Computed values

- Ta4FeRh, (101)-cut slab, roughly 8 Å in thickness, outermost Fe sites occupied by Co: DFT (PBEsol) electron work function 4.40 eV
- NbW2Mo (space group #216), (110) slab, slab thickness = 11.2 Å: r²SCAN+SOC electron work function 4.63 eV
- La2Ni2Ag (space group #127), (101) slab, slab thickness = 6.8 Å: HSE06 hybrid DFT electron work function 2.68 eV
- Sr8Ca (space group #139), (100) slab, slab thickness = 12.4 Å: DFT (PBEsol) electron work function 2.60 eV